ordered ReSTe0.5Se0.5 [P-4m2, #115], superlattice, 2/2 stacking by r2SCAN (remark: doubtful: the gap is so narrow that the bands may be inverted) => CBM effective mass 0.39 m0
ordered RbSr0.5Ca0.5As [P-4m2, #115] by PBEsol => CBM effective mass 0.21 m0
In2SeSH2 [Pm], 2 + 2 superlattice by LDA (remark: doubtful: it relaxed to a cell whose proportions differ from the given one's by over 8%) => CBM effective mass 0.24 m0
SrSbO2Cl [P21/m, #11] by HSE06 => CBM effective mass 0.89 m0
Cd4MgHgSe4Te2 [Pmn21], 2 + 2 superlattice by PBEsol+D3 => CBM effective mass 0.06 m0
Mg2Sn2SbPAs2 [P1], 2 + 2 superlattice by SCAN => CBM effective mass 0.09 m0
MgSrBa2S4 [P2/m, #10] by GLLB-SC => CBM effective mass 0.48 m0
SnMgSbAs [Cc, #9] by MS-B86bl => CBM effective mass 0.07 m0
Y2SrSe2S2 [P2, #3], superlattice, 2/2 stacking by PBEsol => CBM effective mass 0.42 m0
Ca2ZnCdP2 [P2/m], 2 + 2 superlattice by PBEsol => CBM effective mass 0.36 m0
Ca2LaScCu2Se6 [Pm], 1 + 1 superlattice by SG4 (remark: doubtful) => CBM effective mass 0.57 m0
ordered Si0.5Ge0.5O2 [I-4, #82], superlattice, 1/1 stacking by PBEsol => CBM effective mass 0.55 m0
Sn2SeS [Pm], 1 + 1 superlattice by rev-vdW-DF2 => CBM effective mass 0.19 m0
ordered ZnInAsSe0.5S0.5 [Pm, #6], superlattice, 1/1 stacking by EV93 => CBM effective mass 0.09 m0
ordered LiLuPdSi0.5Ge0.5 [P3m1, #156], superlattice, 3/3 stacking by HSE06 => CBM effective mass 0.30 m0
ordered Ge0.25Si0.75 [I-42d, #122] by SCAN (remark: doubtful) => CBM effective mass 0.26 m0